Simulation summary

GaInO₃ (Cm), (100) biaxial strain, ε = -1.5% by DFT (PBE) → average electron effective mass 0.17 m0
GeS₃SeSn (P3m1) by DFT (PBE) → average electron effective mass 0.38 m0
O₆Pb₂TiZr (Amm2) by DFT (PBEsol) (remark: doubtful) → average electron effective mass 0.46 m0
cubic F₃KZn, -1% [001] uniaxial strain by DFT (PBEsol) → average electron effective mass 0.44 m0
O₄SiZr (P4̄2₁m), external pressure of 2.5 GPa by DFT-LDA → average electron effective mass 2.31 m0
GeS, two-dimensional structure, +1.2% equibiaxial in-plane strain by GLLB-SC → average electron effective mass 0.48 m0
smithsonite (CO₃Zn) (R3̄c) by DFT (PBEsol) → average electron effective mass 0.67 m0
Al₂AsSb (R3m) by revPBE+D3(BJ) → average electron effective mass 0.12 m0